DFT results

ring fragment cyclo[CH2CHCHCHCHCH] bound to the Si-terminated (111) surface of C54-type TiSi2; rev-vdW-DF2 (remark: this method missed its lab check); formation energy (against CH4(g) and H2(g)) 6.16 eV
splitting of surface-bound Mo(NH)Cl2 into surface-bound Mo(NH)Cl and one chlorine adatom on the (001) face of beta-Mo2N terminated by molybdenum and nitrogen; rev-vdW-DF2 (remark: this method missed its lab check); activation barrier from the adsorbed reactant 0.00 eV
bare W(110), reaction MoCl5 → MoCl4* + Cl* at a full inhibitor layer of tris(dimethylamino)(methyl)silane (bound by SiMe(NMe2)3 → SiC5H15N2* + C2H6N*; 1.3 per nm²), less one molecule per cell,, 1.48 nm² cell, gas at 10 Pa; transition-state theory on rev-vdW-DF2//r2SCAN+rVV10 (remark: not checked against measurements; with estimated vibrations); Arrhenius activation energy of the reaction from the adsorbed state (400 °C) 0.54 eV; log10 of the rate constant of the reaction from the adsorbed state in s⁻¹ (400 °C) 9.2; log10 of the forward rate per site in s⁻¹, ignoring the reverse reaction (400 °C) 4.1
an adlayer of Cp on Al-terminated γ-TiAl(110), 1.37 nm² cell; rev-vdW-DF2 (remark: not checked against measurements; the surface itself rearranges); mean formation energy per adsorbate (5.1 per nm², against CH4(g) and H2(g)) 5.93 eV